DFT results

Task: estimate the ωB97M-V/C-PCM//B3LYP-D4 result for the aqueous cleavage of the Si-O bond of Si(CH3)3-OSi(OH)3 (a cluster model of a silylated oxide or low-k film) by water (neat H₂O, direct path not via an adduct, 3 added explicit H₂O) (remark: this method missed its lab check; the change with temperature is unreliable).
Answer: log10 of the Eyring rate per bond in s⁻¹ (80 °C, in pure water) -11.8 and log10 of the Eyring rate per bond in s⁻¹ (160 °C, in pure water) -8.7

Task: estimate the PBE0-D3(BJ)/SMD//B3LYP-D4 result for the bond-cleaving attack of water, assisted by ethylenediamine (en), on the Si–N bond of the Si3N4 cluster model Si(NH₂)₂F-NHSiH₃ in the aqueous phase (3 additional explicit water molecules, 1 M etchant, associative mechanism) (remark: this method missed its lab check; the change with temperature is unreliable; probably overstates the barrier, as another protonated group would leave first; ωB97M-V's Si-N barriers are far below those from measured etch rates).
Answer: log10 of the Eyring rate per bond in s⁻¹ (80 °C, 1 mol/L of etchant) 4.4

Q: What does ωB97M-V/C-PCM//B3LYP-D4 give for Si–N bond rupture upon HF attack on the silicon nitride model compound Si(OH)₃-N(SiH₃)₂ in aqueous media (3 additional explicit water molecules, 1 M etchant, associative mechanism) (remark: this method missed its lab check; the change with temperature is unreliable; ωB97M-V's Si-N barriers are far below those from measured etch rates)?
A: The log10 of the Eyring rate per bond in s⁻¹ (80 °C, 1 mol/L of etchant) is -0.1.

Task: estimate the LC-ωPBE-D3(BJ)/SMD//B3LYP-D4 result for the aqueous cleavage of the Al-O bond of Al(OH)2(H2O)-OSi(OH)3 (a cluster model of a silicate of Al) by two HF (reactants plus 3 explicit H2O, preformed etchant complex conc. 1 M, incoming group attaches to the metal first) (remark: this method missed its lab check; the change with temperature is unreliable; the metal has fewer neighbors than in many solids, so may react far more easily than its film; the metal may hold too few waters; ωB97M-V's barriers on metals are below measured ones; forms with a further bridge, which can be much lower, were left out).
Answer: log10 of the Eyring rate per bond in s⁻¹ (80 °C, 1 mol/L of preassociated etchant) 6.7

Q: What does ωB97M-V/C-PCM//B3LYP-D4 give for the aqueous cleavage of the Si-O bond of Si(CH=CH2)(OH)2-OSiH3 (a cluster model of a low-k film or a silane's monolayer) by acid hydrolysis with H3O⁺ (3 further explicit waters, etchant at 1 mol/L, associative path) (remark: this method missed its lab check; the change with temperature is unreliable; a structure keeps a stray imaginary mode; probably too high, as the hydronium must stay beside the bond)?
A: The log10 of the Eyring rate per bond in s⁻¹ (80 °C, 1 mol/L of etchant) is -1.8 and the log10 of the Eyring rate per bond in s⁻¹ (160 °C, 1 mol/L of etchant) is -0.9.

Q: What does LC-ωPBE-D3(BJ)/SMD//B3LYP-D4 give for silicon–hydrogen bond hydrolysis by liquid water for silicon modeled as a SiH(SiH₃)₂-H cluster (extra explicit H2O: 4, medium: pure water, mechanism: associative) (remark: this method missed its lab check; the change with temperature is unreliable)?
A: The log10 of the Eyring rate per bond in s⁻¹ (80 °C, in pure water) is -6.7 and the log10 of the Eyring rate per bond in s⁻¹ (160 °C, in pure water) is -4.8.

Task: estimate the ωB97M-V/C-PCM//B3LYP-D4 result for the HF-assisted Si-O hydrolysis step in aqueous etching of SiO₂ (modeled by the Si(OH)₃-OSiH₃ cluster) (3 additional explicit water molecules, 1 M etchant, associative mechanism) (remark: this method missed its lab check; the change with temperature is unreliable).
Answer: log10 of the Eyring rate per bond in s⁻¹ (80 °C, 1 mol/L of etchant) -3.3

Task: estimate the PBE0-D3(BJ)/SMD//B3LYP-D4 result for the aqueous oxidation of the Si-Si bond of SiH2-SiH2 in the ring SiH2(SiH2)4 (a cluster model of amorphous silicon) by HO2⁻ (3 further explicit waters, etchant at 1 mol/L, multistep oxidation) (remark: this method missed its lab check; the change with temperature is unreliable).
Answer: log10 of the Eyring rate per bond in s⁻¹ (80 °C, 1 mol/L of etchant) 4.8

Task: estimate the PBE0-D3(BJ)/SMD//B3LYP-D4 result for the aqueous oxidation of the Si-Si bond of SiH3-SiH3 (a cluster model of silicon) by H2O2 with H3O⁺ (3 extra waters included explicitly, relative to the preassociated etchant at 1 M, single-step oxidation path) (remark: this method missed its lab check; the change with temperature is unreliable).
Answer: log10 of the Eyring rate per bond in s⁻¹ (80 °C, 1 mol/L of preassociated etchant) -5.5

Q: What does ωB97M-V/C-PCM//B3LYP-D4 give for the aqueous oxidation of the Si-Ge bond of SiH(GeH3)(SiH3)-GeH3 (a cluster model of SiGe) by peracetic acid (3 further explicit waters, etchant at 1 mol/L, one-step oxidation) (remark: this method missed its lab check; the change with temperature is unreliable; ωB97M-V's barriers for Ge and SiGe are far above those from measured etch rates)?
A: The log10 of the Eyring rate per bond in s⁻¹ (80 °C, 1 mol/L of etchant) is -8.6.

Task: estimate the ωB97M-V/C-PCM//B3LYP-D4 result for neutral hydrolysis of the P–O bond in PO(OH)₂-OSi(OH)₃ (a cluster model of phosphosilicate glass) in aqueous solution (extra explicit H2O: 3, medium: pure water, mechanism: associative) (remark: this method missed its lab check; the change with temperature is unreliable).
Answer: log10 of the Eyring rate per bond in s⁻¹ (80 °C, in pure water) -9.2 and log10 of the Eyring rate per bond in s⁻¹ (160 °C, in pure water) -5.6

Q: What does ωB97M-V/C-PCM//B3LYP-D4 give for the aqueous cleavage of the Zn-O bond of Zn(OH)(H2O)2-OZn(OH)(H2O)2 (a cluster model of an oxide of In, Ga, Zn or Sn, such as IGZO or ITO) by HO2⁻ (keeping its O-O bond) (3 further explicit waters, etchant at 1 mol/L, a path on which the metal first binds the new group) (remark: this method missed its lab check; the change with temperature is unreliable; the metal has fewer neighbors than in many solids, so may react far more easily than its film; the metal may hold too few waters; ωB97M-V's barriers on metals are below measured ones; forms with a further bridge, which can be much lower, were left out)?
A: The log10 of the Eyring rate per bond in s⁻¹ (80 °C, 1 mol/L of etchant) is 8.5.

Q: What does PBE0-D3(BJ)/SMD//B3LYP-D4 give for Si-Si oxidation in the SiH₂(SiH₃)-SiH₃ silicon cluster model by H₂O₂(aq) (with 3 extra water molecules treated explicitly, 1 mol L⁻¹ etchant, oxidation via a multistep mechanism) (remark: this method missed its lab check; the change with temperature is unreliable)?
A: The log10 of the Eyring rate per bond in s⁻¹ (80 °C, 1 mol/L of etchant) is -6.4.

Task: estimate the PBE0-D3(BJ)/SMD//B3LYP-D4 result for the aqueous cleavage of the Si-O bond of Si(OSi(OH)3)2(OH)-OSi(OH)3 (a cluster model of SiO2) by HF (3 additional explicit water molecules, 1 M etchant, associative mechanism) (remark: this method missed its lab check; the change with temperature is unreliable).
Answer: log10 of the Eyring rate per bond in s⁻¹ (80 °C, 1 mol/L of etchant) 2.0

Q: What does LC-ωPBE-D3(BJ)/SMD//B3LYP-D4 give for the aqueous Ga–As oxidation reaction between Br₂ and the GaCl₂(H₂O)–AsH₂ molecular cluster model of GaAs (with 3 extra water molecules treated explicitly, 1 mol L⁻¹ etchant, oxidation via a multistep mechanism) (remark: this method missed its lab check; the change with temperature is unreliable; the metal has fewer neighbors than in many solids, so may react far more easily than its film; the metal may hold too few waters; ωB97M-V's barriers on metals are below measured ones)?
A: The log10 of the Eyring rate per bond in s⁻¹ (80 °C, 1 mol/L of etchant) is -4.7.

Q: What does PBE0-D3(BJ)/SMD//B3LYP-D4 give for the cleavage of the Ge–O bond by HCl in water for the Ge(OH)₃-OGeH₃ cluster model of GeO₂ (3 additional explicit water molecules, 1 M preassociated etchant, associative pathway) (remark: this method missed its lab check; the change with temperature is unreliable)?
A: The log10 of the Eyring rate per bond in s⁻¹ (80 °C, 1 mol/L of preassociated etchant) is 6.8.

Task: estimate the LC-ωPBE-D3(BJ)/SMD//B3LYP-D4 result for aqueous Ge-O scission with H₃PO₄ as the etching species (Ge(OH)₃-OSi(OH)₃ cluster for SiGe oxide) (3 additional explicit water molecules, 1 M etchant, associative mechanism) (remark: this method missed its lab check; the change with temperature is unreliable).
Answer: log10 of the Eyring rate per bond in s⁻¹ (80 °C, 1 mol/L of etchant) 4.7 and log10 of the Eyring rate per bond in s⁻¹ (160 °C, 1 mol/L of etchant) 3.9

Q: What does ωB97M-V/C-PCM//B3LYP-D4 give for the aqueous cleavage of the Ge-Ge bond of Ge(OGeH3)3-GeH3 (a cluster model of germanium under its native oxide) by OH⁻ (3 additional explicit water molecules, 1 M etchant, associative mechanism) (remark: this method missed its lab check; the change with temperature is unreliable; ωB97M-V's barriers for Ge and SiGe are far above those from measured etch rates)?
A: The log10 of the Eyring rate per bond in s⁻¹ (80 °C, 1 mol/L of etchant) is 1.1.

Q: What does LC-ωPBE-D3(BJ)/SMD//B3LYP-D4 give for Si–N bond rupture upon HF attack on the silicon nitride model compound Si(NH₂)(OH)₂-NHSiH₃ in aqueous media (3 additional explicit water molecules, 1 M etchant, associative mechanism) (remark: this method missed its lab check; the change with temperature is unreliable; probably overstates the barrier, as another protonated group would leave first; ωB97M-V's Si-N barriers are far below those from measured etch rates)?
A: The log10 of the Eyring rate per bond in s⁻¹ (80 °C, 1 mol/L of etchant) is 4.2.

Q: What does PBE0-D3(BJ)/SMD//B3LYP-D4 give for the reaction Ge(SiH₃)(OH)₂-H + F⁻ (Ge-H cleavage, aqueous, SiGe cluster model) (3 additional explicit water molecules, 1 M etchant, associative mechanism) (remark: this method missed its lab check; the change with temperature is unreliable; ωB97M-V's barriers for Ge and SiGe are far above those from measured etch rates)?
A: The log10 of the Eyring rate per bond in s⁻¹ (80 °C, 1 mol/L of etchant) is -7.4.

Task: estimate the r2SCAN-D4/SMD//B3LYP-D4 result for the aqueous cleavage of the Si-N bond of SiF3-N(SiH3)2 (a cluster model of silicon nitride) by HF2⁻ (3 further explicit waters, etchant at 1 mol/L, associative path) (remark: this method missed its lab check; the change with temperature is unreliable; ωB97M-V's Si-N barriers are far below those from measured etch rates).
Answer: log10 of the Eyring rate per bond in s⁻¹ (80 °C, 1 mol/L of etchant) 7.7

Task: estimate the LC-ωPBE-D3(BJ)/SMD//B3LYP-D4 result for Si-Si oxidation in SiH(GeH₃)₂-SiH₃ (SiGe model cluster) by H₂O₂(aq) (3 additional explicit water molecules, 1 M etchant, single-step oxidation) (remark: this method missed its lab check; the change with temperature is unreliable).
Answer: log10 of the Eyring rate per bond in s⁻¹ (80 °C, 1 mol/L of etchant) -11.5

Task: estimate the LC-ωPBE-D3(BJ)/SMD//B3LYP-D4 result for the aqueous cleavage of the Si-O bond of Si(OH)-O at a bridgehead of the cage Si(OSiH2O)3SiH (a cluster model of SiO2) by OH⁻ (3 additional explicit water molecules, 1 M etchant, associative mechanism) (remark: this method missed its lab check; the change with temperature is unreliable).
Answer: log10 of the Eyring rate per bond in s⁻¹ (80 °C, 1 mol/L of etchant) 3.4

Q: What does r2SCAN-D4/SMD//B3LYP-D4 give for OH⁻-induced Si–Si cleavage of Si(OH)₂F-SiH₃ in water (cluster model for Si) (3 additional explicit water molecules, 1 M etchant, associative mechanism) (remark: this method missed its lab check; the change with temperature is unreliable)?
A: The log10 of the Eyring rate per bond in s⁻¹ (80 °C, 1 mol/L of etchant) is 5.8.

Task: estimate the LC-ωPBE-D3(BJ)/SMD//B3LYP-D4 result for the aqueous cleavage of the B-O bond of B(OH)2-OSi(OH)3 (a cluster model of borosilicate glass) by HF2⁻ with NH4⁺ (3 further explicit waters, etchant at 1 mol/L, its parts already together, associative path) (remark: this method missed its lab check; the change with temperature is unreliable).
Answer: log10 of the Eyring rate per bond in s⁻¹ (80 °C, 1 mol/L of preassociated etchant) 4.4

Task: estimate the PBE0-D3(BJ)/SMD//B3LYP-D4 result for aqueous-phase oxidation by Cl₂ of the Si-H bond in silicon modeled as a SiH(SiH₃)₂-H cluster (3 additional explicit water molecules, 1 M etchant, single-step oxidation) (remark: this method missed its lab check; the change with temperature is unreliable).
Answer: log10 of the Eyring rate per bond in s⁻¹ (80 °C, 1 mol/L of etchant) 5.0

Q: What does r2SCAN-D4/SMD//B3LYP-D4 give for aqueous-phase Si–H scission of SiH₃-H by HF (3 additional explicit water molecules, 1 M etchant, associative mechanism) (remark: this method missed its lab check; the change with temperature is unreliable)?
A: The log10 of the Eyring rate per bond in s⁻¹ (80 °C, 1 mol/L of etchant) is 0.4.

Q: What does ωB97M-V/C-PCM//B3LYP-D4 give for the cleavage of the In–P bond by HBr in water for the In(OH)₂(H₂O)-PH₂ cluster model of InP (reactants plus 3 explicit H2O, preformed etchant complex conc. 1 M, incoming group attaches to the metal first) (remark: this method missed its lab check; the change with temperature is unreliable; a lower path may exist; the metal has fewer neighbors than in many solids, so may react far more easily than its film; the metal may hold too few waters; ωB97M-V's barriers on metals are below measured ones)?
A: The log10 of the Eyring rate per bond in s⁻¹ (80 °C, 1 mol/L of preassociated etchant) is -7.0.

Q: What does LC-ωPBE-D3(BJ)/SMD//B3LYP-D4 give for H₃PO₄-assisted hydrolysis of the Si–N bond in the silicon nitride cluster model SiF₃-N(SiH₃)₂ in aqueous solution (3 additional explicit water molecules, 1 M etchant, associative mechanism) (remark: this method missed its lab check; the change with temperature is unreliable; a lower path may exist; ωB97M-V's Si-N barriers are far below those from measured etch rates)?
A: The log10 of the Eyring rate per bond in s⁻¹ (80 °C, 1 mol/L of etchant) is 5.7 and the log10 of the Eyring rate per bond in s⁻¹ (160 °C, 1 mol/L of etchant) is 5.0.

Q: What does r2SCAN-D4/SMD//B3LYP-D4 give for Si–N bond rupture upon HF attack on the silicon nitride model compound Si(OH)F₂-NHSiH₃ in aqueous media (3 additional explicit water molecules, 1 M etchant, associative mechanism) (remark: this method missed its lab check; the change with temperature is unreliable; ωB97M-V's Si-N barriers are far below those from measured etch rates)?
A: The log10 of the Eyring rate per bond in s⁻¹ (80 °C, 1 mol/L of etchant) is 7.2.

Q: What does ωB97M-V/C-PCM//B3LYP-D4 give for the aqueous cleavage of the Si-Si bond of SiH2(OH)-SiH2PH2 (a cluster model of phosphorus-doped silicon) by HF (3 further explicit waters, etchant at 1 mol/L, associative path) (remark: this method missed its lab check; the change with temperature is unreliable)?
A: The log10 of the Eyring rate per bond in s⁻¹ (80 °C, 1 mol/L of etchant) is -2.0.

Q: What does r2SCAN-D4/SMD//B3LYP-D4 give for the aqueous cleavage of the Si-H bond of Si(OSiH3)(SiH3)(OH)-H (a cluster model of silicon with oxygen) by HF (3 additional explicit water molecules, 1 M etchant, associative mechanism) (remark: this method missed its lab check; the change with temperature is unreliable)?
A: The log10 of the Eyring rate per bond in s⁻¹ (80 °C, 1 mol/L of etchant) is 4.1.